vdW-DF-cx gives NbReSe2Te2 (P3m1, trigonal) (remark: doubtful: it includes the strain energy of another functional's geometry) a ΔEf of -0.25 eV atom⁻¹. PBE+SOC predicts that the lead germanide PbGe9 (Imm2, orthorhombic) (remark: doubtful: it includes the strain energy of another functional's geometry) has a ΔEf of 0.09 eV atom⁻¹. DFT-PBEsol predicts that RuPtGeSi (Pmn2_1, orthorhombic) has a ΔEf of -0.57 eV atom⁻¹. revPBE gives GeBi2Se2Te2 (I-4m2, tetragonal) (remark: doubtful: it includes the strain energy of another functional's geometry) a ΔEf of -0.05 eV atom⁻¹. DFT-PBE predicts that TiTaGe2Si2 (F222) (remark: doubtful: it includes the strain energy of another functional's geometry) has a ΔEf of -0.38 eV atom⁻¹. PET-OMAD-S (machine-learned potential) predicts that TiNbSi4 (F222) has a ΔEf of -0.67 eV atom⁻¹. AM05 predicts that Pd2Ni2GeSi3 (Pm, monoclinic) has a ΔEf of -0.53 eV atom⁻¹. DFT-PBEsol gives the gallium indium arsenide GaInAs2 (P4/mmm, tetragonal) a ΔEf of 0.11 eV atom⁻¹.